Calculated properties

low-density amorphous InGaZnO4 (5.24 g/cm³), Ga atom (bonded to 4 O; 3.36 Å from the defect) at an O vacancy holding two H (charge +2; as one H on metal and a hydroxyl; the missing O was bonded to 2 Ga and 1 Zn; nearest metals Ga at 1.8 Å, Zn at 2.0 Å, Ga at 2.7 Å, Zn at 3.1 Å and Zn at 3.6 Å) by r²SCAN (remark: not checked against measurements; a learned potential made the glass; without the cell's charged background, about 0.2 eV higher per unit of positive charge; with the core hole its sign may differ) → initial-state ΔBE(Ga 1s) vs. the Ga mean in the defect-free film 0.19 eV, initial-state ΔBE(Ga 1s) vs. the same atom without the defect 0.07 eV